Calculated properties

compound, symmetry, method, min. optical phonon freq. at Γ (imag. as negative) [cm⁻¹]
ordered Sc0.5In0.5N, "R-3m, rhombohedral", rev-vdW-DF2, 127.0